Simulation summary

According to r2SCAN meta-GGA, Y4GaC2S (P-6m2, #187) has a mean Bader charge (Y) of 1.80 e, a mean Bader charge (Ga) of -1.15 e, a mean Bader charge (C) of -2.30 e and a mean Bader charge (S) of -1.46 e.

According to r2SCAN meta-GGA, intermetallic Pt5Cu6Ag (Cmmm, #65) has a mean Bader charge (Pt) of -0.46 e, a mean Bader charge (Cu) of 0.37 e and a mean Bader charge (Ag) of 0.06 e.

According to r2SCAN meta-GGA, the cerium nickel silicide CeNi4Si (Cmmm, #65) has a mean Bader charge (Ce) of 1.45 e, a mean Bader charge (Ni) of -0.37 e and a mean Bader charge (Si) of 0.02 e.

According to r2SCAN+rVV10, BaSe3 (Pc) has a mean Bader charge (Ba) of 1.47 e and a mean Bader charge (Se) of -0.49 e.